{"formula": "Pt2Pd", "sg": "I4/mmm", "xc": "HISS", "calculated band gap Eg [eV]": 0.0}
{"formula": "GaB₂NSb₂", "sg": "P3m1", "case": "constrained to the GaB₂NAs₂ lattice", "xc": "HSE06 hybrid DFT", "calculated band gap Eg [eV]": 0.0}
{"formula": "ScIn₂AlN₄", "sg": "Amm2", "case": "under 15 GPa pressure", "xc": "DFT (PBEsol)", "calculated band gap Eg [eV]": 1.6}
{"formula": "PdAuNiIn", "sg": "Pmmm", "xc": "HSEsol+SOC", "calculated band gap Eg [eV]": 0.0}
{"formula": "WAs₂ (tungsten diarsenide)", "sg": "C2/m", "case": "under biaxial strain of +2.4% in the (010) plane, other dimensions fixed", "xc": "HSE06 hybrid DFT", "calculated band gap Eg [eV]": 0.0}
{"formula": "ScGaAl₂N₄", "sg": "Cm", "xc": "HSE06 hybrid DFT", "calculated band gap Eg [eV]": 4.4}
{"formula": "P4Se4Br3Cl", "sg": "Cm", "xc": "rVV10", "calculated band gap Eg [eV]": 0.6}
{"formula": "Mg4SSe3", "sg": "Pm-3m", "case": "at 12 GPa", "xc": "DD-PBE0", "calculated band gap Eg [eV]": 3.2}
{"formula": "Ba₂AlBiO₆", "sg": "Fm3̄m", "case": "constrained to the Ba₂ScBiO₆ lattice", "xc": "HSE06 hybrid DFT", "calculated band gap Eg [eV]": 0.3}
{"formula": "LiCd₂GaTe₄", "sg": "I4̄2m", "case": "under 6 GPa pressure", "xc": "r2SCAN meta-GGA", "calculated band gap Eg [eV]": 2.0}
{"formula": "Mg₄CuAg₂", "sg": "R3̄m", "xc": "TASK", "calculated band gap Eg [eV]": 0.0}
{"formula": "Ta₂O₅ (tantalum pentoxide)", "sg": "Pmmn", "case": "under biaxial strain of +4.5% in the (001) plane, other dimensions fixed", "xc": "DFT-LDA", "calculated band gap Eg [eV]": 2.0, "observed": "unstrained Ta2O5 (phase not stated): band gap = 3.9 eV"}
{"formula": "PtNiSi₂", "sg": "Pmc2₁", "case": "constrained to the CoNiSi₂ lattice", "xc": "HSE06 hybrid DFT", "calculated band gap Eg [eV]": 0.0}
{"formula": "Ti3Pd5", "sg": "P4/mmm", "xc": "N12", "calculated band gap Eg [eV]": 0.0}
{"formula": "RbAgC₂", "sg": "P4/mmm", "xc": "r2SCAN meta-GGA", "calculated band gap Eg [eV]": 2.8}
{"formula": "CaZn3O4", "sg": "R3m", "xc": "PBEsol+U", "calculated band gap Eg [eV]": 1.7}